DFT results

Task: estimate the r²SCAN on HSE06 geometries result for Mn on Ga's site next to a vacancy of N in wurtzite GaN (space group P63mc) (charge +3, spin 2, about Cs symmetry, nucleus: Ga with 4 N at 1.93 to 1.99 Å, 3.12 Å from the atom with the most spin, mean of 2 alike) (remark: the isotropic part lacks core polarization; in a test radical the isotropic part was over 25% off the all-electron value).
Answer: gallium-69 contact hyperfine constant 18.3 MHz and ⁶⁹Ga anisotropic hyperfine parameter b (A∥ = a + 2b) 1.28 MHz